Simulation summary

Formula, Symmetry, Case, Theory, Electron work function [eV]
Ga2RhSr6(10-10) slab, "P-62m, No. 189", d_slab = 7.6 Å, hybrid DFT (HSE06), 2.52
Cu4Pt5Mo(110) slab, "P4/mmm, No. 123", d_slab = 7.8 Å, vdW-DF2, 5.44
Zr2HfN(11-20) slab, "R-3m, No. 166", d_slab = 4.8 Å, DFT (r2SCAN), 3.25
Ga2La2Mg, -, "(100)-oriented film, around 8 Å in thickness, indices relative to the ordered structure's axes, outermost Ga exchanged for Al", DFT (PBEsol), 3.03
ordered Hf0.8Ti0.2N(110) slab, "I4/m, No. 87", d_slab = 14.9 Å, MS-B86bl, 2.48
Zn2AgHf2(101) slab, "P4/mbm, No. 127", d_slab = 10.2 Å, MS1, 3.74
Mo4W8V(0001) slab, "R-3m, No. 166", d_slab = 11.7 Å, DFT (r2SCAN), 4.04
Al12Si(001) slab, "Im-3, No. 204", d_slab = 7.6 Å, DFT (PBEsol), 4.16